Calculated properties

[CCSD(T)//ωB97X-D3(BJ)] electron-induced heterolytic cleavage TiH4 → TiH3⁺ + H⁻ with isomerization of the cation in the gas phase (remark: not checked against measurements): minimum energy thermochemically required for the reaction at 0 K = 8.89 eV
[r2SCAN-D4//ωB97X-D3(BJ)] electron-impact ion-pair formation from gas-phase MnF3 giving MnF2⁺ and F⁻ (remark: not checked against measurements): minimum energy thermochemically required for the reaction at 0 K = 10.99 eV
[B2GP-PLYP-D3(BJ)//ωB97X-D3(BJ)] gas-phase dissociative electron attachment e⁻ + SiCpCl3 → SiCpCl2 + Cl⁻ (remark: not checked against measurements): minimum energy thermochemically required for the reaction at 0 K = 1.19 eV
[CCSD(T)//ωB97X-D3(BJ)] the gas-phase ion-pair formation e⁻ + PHF → PH⁺ + F⁻ + e⁻ (remark: not checked against measurements): minimum energy thermochemically required for the reaction at 0 K = 11.42 eV
[CCSD(T)//ωB97X-D3(BJ)] electron-impact ion-pair formation from gas-phase SiF3O giving SiOF2⁺ and F⁻ (remark: not checked against measurements): minimum energy thermochemically required for the reaction at 0 K = 12.52 eV
[B2GP-PLYP-D3(BJ)//ωB97X-D3(BJ)] gas-phase dissociative ionization e⁻ + Ru(acac)(CO) → Ru(acac) + CO⁺ + 2 e⁻, acac: acetylacetonato (remark: not checked against measurements; a ground state's spin is unsure): minimum energy thermochemically required for the reaction at 0 K = 16.71 eV
[ωB97M-V//ωB97X-D3(BJ)] gas-phase ion-pair formation e⁻ + Ir(MeCp)(chd) → Ir(chd)⁺ + MeCp⁻ + e⁻, chd: 1,3-cyclohexadiene (remark: not checked against measurements): minimum energy thermochemically required for the reaction at 0 K = 9.94 eV
[r2SCAN-D4//ωB97X-D3(BJ)] gas-phase dissociative ionization e⁻ + ZnMe(NHtBu) → ZnMe + NHtBu⁺ (rearranged) + 2 e⁻ (remark: not checked against measurements): minimum energy thermochemically required for the reaction at 0 K = 8.21 eV
[CCSD(T)//ωB97X-D3(BJ)] the gas-phase dissociative ionization e⁻ + IrF2(NH2) → IrF(NH2) + F⁺ + 2 e⁻ (remark: not checked against measurements; a ground state's spin is unsure): minimum energy thermochemically required for the reaction at 0 K = 21.07 eV
[PBE0-D3(BJ)//ωB97X-D3(BJ)] e + CHI2 → I + CHI+ + 2e (dissociative ionization, gas phase) (remark: not checked against measurements): minimum energy thermochemically required for the reaction at 0 K = 11.22 eV
[ωB97M-V//ωB97X-D3(BJ)] gas-phase dissociative electron attachment e⁻ + Ir(CO)(NH3) → Ir(NH3)⁻ (as loosely held pieces) + CO (remark: not checked against measurements): minimum energy thermochemically required for the reaction at 0 K = 2.56 eV
[CCSD(T)//ωB97X-D3(BJ)] dissociative electron attachment to gas-phase WH2F yielding WH2⁻ + F (remark: not checked against measurements): minimum energy thermochemically required for the reaction at 0 K = 4.99 eV
[r2SCAN-D4//ωB97X-D3(BJ)] dissociative electron attachment to gas-phase PFCl2 yielding PCl2⁻ + F (remark: not checked against measurements): minimum energy thermochemically required for the reaction at 0 K = 3.49 eV
[r2SCAN-D4//ωB97X-D3(BJ)] gas-phase dissociative ionization e⁻ + AsH2(NMe2) → AsH2⁺ + NMe2 + 2 e⁻ (remark: not checked against measurements): minimum energy thermochemically required for the reaction at 0 K = 11.69 eV
[B2GP-PLYP-D3(BJ)//ωB97X-D3(BJ)] H⁻ production by DEA to gas-phase TiH2 with TiH as the neutral fragment (remark: not checked against measurements): minimum energy thermochemically required for the reaction at 0 K = 2.14 eV
[ωB97M-V//ωB97X-D3(BJ)] gas-phase dissociative ionization e⁻ + InCl(NEt2) → In(NEt2) + Cl⁺ + 2 e⁻ (remark: not checked against measurements): minimum energy thermochemically required for the reaction at 0 K = 15.46 eV
[B2GP-PLYP-D3(BJ)//ωB97X-D3(BJ)] gas-phase dissociative ionization e⁻ + InMe(NHtBu) → InMe⁺ + NHtBu + 2 e⁻ (remark: not checked against measurements): minimum energy thermochemically required for the reaction at 0 K = 8.71 eV
[r2SCAN-D4//ωB97X-D3(BJ)] gas-phase ion-pair formation e⁻ + CrO2HEt → Cr(O)HEt⁺ (rearranged) + O⁻ + e⁻ (remark: not checked against measurements; the double hybrid and the other functionals disagree): minimum energy thermochemically required for the reaction at 0 K = 10.95 eV
[r2SCAN-D4//ωB97X-D3(BJ)] gas-phase dissociative electron attachment e⁻ + InH2(iPr) → InH2 + iPr⁻ (remark: not checked against measurements): minimum energy thermochemically required for the reaction at 0 K = 2.41 eV
[B2GP-PLYP-D3(BJ)//ωB97X-D3(BJ)] gas-phase dissociative electron attachment e⁻ + Zr(MeCp) → Zr + MeCp⁻ (remark: not checked against measurements; a ground state's spin is unsure; an electronic state is unsure; an atom's spin-orbit lowering may be too small): minimum energy thermochemically required for the reaction at 0 K = 2.25 eV
[PBE0-D3(BJ)//ωB97X-D3(BJ)] F⁻ production by DEA to gas-phase CoHF2 with CoHF as the neutral fragment (remark: not checked against measurements): minimum energy thermochemically required for the reaction at 0 K = 0.35 eV
[r2SCAN-D4//ωB97X-D3(BJ)] gas-phase dissociative ionization e⁻ + iBu → iPr⁺ + CH2 + 2 e⁻, parent molecule: isobutyl radical (remark: not checked against measurements): minimum energy thermochemically required for the reaction at 0 K = 11.23 eV
[CCSD(T)//ωB97X-D3(BJ)] gas-phase DEA channel RhCl(OH) + e⁻ → RhCl⁻ + OH (remark: not checked against measurements): minimum energy thermochemically required for the reaction at 0 K = 1.50 eV
[ωB97M-V//ωB97X-D3(BJ)] the gas-phase ion-pair formation e⁻ + GeCl3(O2CH) → GeCl3⁻ + O2CH⁺ (rearranged) + e⁻ (remark: not checked against measurements): minimum energy thermochemically required for the reaction at 0 K = 7.40 eV
[CCSD(T)//ωB97X-D3(BJ)] gas-phase dissociative ionization e⁻ + Ti(vinyl)Cl3 → TiCl3 + C2H3⁺ + 2 e⁻ (remark: not checked against measurements; some of this molecule's thresholds have a large triples correction): minimum energy thermochemically required for the reaction at 0 K = 11.34 eV
[B2GP-PLYP-D3(BJ)//ωB97X-D3(BJ)] gas-phase electron-impact dissociative ionization InF(OH) + e⁻ → F⁺ + In(OH) + 2e⁻ (remark: not checked against measurements): minimum energy thermochemically required for the reaction at 0 K = 20.12 eV
[B2GP-PLYP-D3(BJ)//ωB97X-D3(BJ)] gas-phase dissociative ionization e⁻ + SiF2(NEt2) → SiF2 + NEt2⁺ (rearranged) + 2 e⁻ (remark: not checked against measurements): minimum energy thermochemically required for the reaction at 0 K = 7.14 eV
[ωB97M-V//ωB97X-D3(BJ)] gas-phase DEA channel Ir(CO)(N2) + e⁻ → Ir(N2)⁻ + CO (remark: not checked against measurements; unsure, as CCSD(T) disagrees; a ground state's spin is unsure): minimum energy thermochemically required for the reaction at 0 K = 1.99 eV
[ωB97M-V//ωB97X-D3(BJ)] dissociative electron attachment to gas-phase ZrCl4(PH3) yielding ZrCl3(PH3)⁻ + Cl (remark: not checked against measurements): minimum energy thermochemically required for the reaction at 0 K = 3.26 eV
[CCSD(T)//ωB97X-D3(BJ)] gas-phase dissociative ionization e⁻ + MeCN → CN⁺ + CH3 + 2 e⁻, parent molecule: acetonitrile: minimum energy thermochemically required for the reaction at 0 K = 19.20 eV
[r2SCAN-D4//ωB97X-D3(BJ)] gas-phase dissociative ionization e⁻ + CuCl(CNMe) → CuCl⁺ + CNMe + 2 e⁻, CNMe: methyl isocyanide (remark: not checked against measurements): minimum energy thermochemically required for the reaction at 0 K = 12.50 eV
[PBE0-D3(BJ)//ωB97X-D3(BJ)] gas-phase dissociative ionization e⁻ + i-C3F7CN → (CF3)2CCN⁺ + F + 2 e⁻, parent molecule: heptafluoroisobutyronitrile: minimum energy thermochemically required for the reaction at 0 K = 14.93 eV